r2SCAN+rVV10 gives CoAgCuAl (I-4m2) (remark: doubtful: it includes the strain energy of another functional's geometry) a formation energy of 0.04 eV per atom.